Simulation summary

amorphous InGaZnO4, O atom (neighbours Zn at 1.96 Å (which has 4 O), Ga at 2.03 Å (5 O), In at 2.13 Å (5 O), In at 2.29 Å (6 O); 2.71 Å from the defect) at an O vacancy (charge +2; the missing O was bonded to 1 In, 1 Ga and 2 Zn; nearest metals Zn at 2.2 Å, Zn at 2.4 Å, In at 2.4 Å, Ga at 3.0 Å and In at 3.6 Å) | r2SCAN with half a core hole (remark: such values missed their lab check; a learned potential made the glass; includes a lasting rearrangement of the glass) | oxygen K-edge absorption threshold shift ΔE relative to the same atom in the absence of the defect: 0.11 eV | O K-edge XAS spectral centroid relative to that of the same atom in the absence of the defect: 0.20 eV